DFT results

crystal, symmetry, case, functional, remark, net moment [μB per atom]
ordered V3Al0.5Ga0.5, "P-4m2, no. 115", -, DFT (PBEsol), -, 0.00
NbMn4Co, "F-43m, no. 216", -, rev-vdW-DF2, -, 0.02
PtCo3Ni, "R3m, no. 160", -, HSEsol, doubtful: the cell isn't fully relaxed, 1.41
MnSeTe, P3m1, -, r2SCAN meta-GGA, -, 1.02
MgCu2F6, P-31m, -, HSE06 hybrid DFT, -, 0.22
TiTaMoCo, "Imm2, no. 44", -, r2SCAN meta-GGA, -, 0.35
FeIr3, Pm-3m, on the lattice of UIr3, r2SCAN meta-GGA, -, 1.12
VTe2, "P63mc, no. 186", -, BEEF-vdW, doubtful, 0.40
FeCo4Sn5, P4/mmm, -, MGGAC, -, 0.46
UCu2, Cmcm, -, HSE06 hybrid DFT, -, 1.14
Ba2VInAl2S8, "P-42m, no. 111", -, HSE06 hybrid DFT, -, 0.14
RbOsF6, "R-3m, no. 166", -, PBEsol+U+SOC, -, 0.35
TiCo2P2, "I4/mmm, no. 139", same cell size and shape as ZrCo2P2, r2SCAN meta-GGA, -, 0.29
MnAu6Zn, "C2/m, no. 12", -, r2SCAN meta-GGA, -, 0.54
Fe2CoPdNi4, "P4/mmm, no. 123", -, DFT (PBEsol), -, 1.27
TaFe4Hg, "F-43m, no. 216", same cell size and shape as TaFe4Zn, DFT (PBEsol), -, 0.95